Calculated properties

| Crystal | System | Theory | Remark | ion-clamped dielectric constant perpendicular to c | High-frequency relative permittivity ε_∞ along c |
|---|---|---|---|---|---|
| wurtzite-type Al0.75Sc0.25N with charge-balanced vacancy concentrations of 2.08% on the cation sublattice and 2.08% on the N sublattice | fully relaxed, single Al35Sc12N47 SQS | r2SCAN | the same calculation in r2SCAN+rVV10 missed its lab check | 4.80 | 5.07 |
| AlN (wurtzite), In content 25% of all cation sites, adjacent basal planes filled in turn by In | variable-cell relaxation to zero stress, Al36In12N48 supercell | PBEsol | the same calculation in r2SCAN+rVV10 missed its lab check | 5.30 | 5.63 |
| wurtzite ZnO with Sr on 25% of the cation sites | stress-free, one quasi-random Zn36Sr12O48 cell | r2SCAN | the same calculation in r2SCAN+rVV10 missed its lab check | 4.01 | 4.03 |
| wurtzite-phase Zn0.67Mg0.33O in which sulfur occupies 2.08% of the anion positions | fully relaxed, single Zn32Mg16O47S SQS | LDA | the same calculation in r2SCAN+rVV10 missed its lab check | 4.06 | 4.15 |
| Si-doped wurtzite AlN with Si on 6.25% of cation sites and charge-compensating vacancies on 2.08% of cation sites | (0001)-oriented film at -3% biaxial strain, single Al44Si3N48 special quasirandom structure | PBEsol | the same calculation in r2SCAN+rVV10 missed its lab check | 4.50 | 4.80 |
| wurtzite AlN with B on 16.7% of the cation sites | (0001) film at +2% biaxial strain, one quasi-random Al40B8N48 cell | r2SCAN+rVV10 | this method missed its lab check | 4.40 | 4.51 |
| wurtzite GaN doped with 33.3% Y on the cation sites | (0001)-oriented film at -3% biaxial strain, single Ga32Y16N48 special quasirandom structure | PBEsol | the same calculation in r2SCAN+rVV10 missed its lab check | 6.53 | 6.65 |
| wurtzite Al0.75Sc0.25N doped with 16.7% Y on the cation sites | (0001)-oriented film at -1% biaxial strain, single Al28Sc12Y8N48 special quasirandom structure | PBEsol | the same calculation in r2SCAN+rVV10 missed its lab check | 5.71 | 5.94 |
| w-GaN with Zn at 6.25% of the metal sites and charge-balancing vacancies at 2.08% of the N sites | fully relaxed, single Ga45Zn3N47 SQS | HSE06 | the same calculation in r2SCAN+rVV10 missed its lab check | 5.17 | 5.32 |
| Hf-doped wurtzite Al0.75Sc0.25N with Hf on 6.25% of cation sites and charge-compensating vacancies on 2.08% of cation sites | (0001)-oriented film at +2% biaxial strain, single Al32Sc12Hf3N48 special quasirandom structure | PBEsol | the same calculation in r2SCAN+rVV10 missed its lab check | 5.47 | 5.94 |
| wurtzite GaN doped with 16.7% Y on the cation sites | (0001)-oriented film at -1% biaxial strain, single Ga40Y8N48 special quasirandom structure | LDA | the same calculation in r2SCAN+rVV10 missed its lab check | 6.07 | 6.23 |
| wurtzite ZnO co-doped with Na (16.7% of cation sites) and Ga (16.7% of cation sites) | fully relaxed, single Zn32Na8Ga8O48 SQS | HSE06 | the same calculation in r2SCAN+rVV10 missed its lab check | 3.47 | 3.52 |